Calculations on Co5S8 (F-43m) with r2SCAN yield a formation energy of -0.45 eV per atom.
Calculations on F3Fe (Fd-3m) with r2SCAN+U+rVV10 yield a formation energy of -2.58 eV per atom. Experimentally, F3Fe (D0_12, R-3c) has a formation enthalpy of -1041.8 kJ/mol (298 K).
Calculations on Ge2TeSe (Pmc21) with r2SCAN+D4 yield a formation energy of -0.10 eV per atom.
With r2SCAN+U, we obtain for FeHO2 (Cm) a formation energy of -1.41 eV per atom. As measured, FeHO2 (goethite, Pnma) has a formation enthalpy of -558.98 kJ/mol (298 K).